Simulation summary

r²SCAN gives Ag2In (space group Cmcm) (+0.75% biaxial strain in the (001) plane) a theoretical band gap of 0.00 eV.

rSCAN predicts that Al3PtMg3Si2 (space group P-62m) has a density of states within about 0.2 eV of the Fermi level of 0.222 states/eV per atom.